- Y₂PdPtSb₂ (space group Pm): r2SCAN mean Y Bader volume 15.6 Å^3, mean Pd Bader volume 23.3 Å^3, mean Pt Bader volume 26.8 Å^3, mean Sb Bader volume 30.6 Å^3
- Sc₃Ni₂Al (space group Fd-3m): r2SCAN mean Sc Bader volume 13.4 Å^3, mean Ni Bader volume 22.4 Å^3, mean Al Bader volume 10.6 Å^3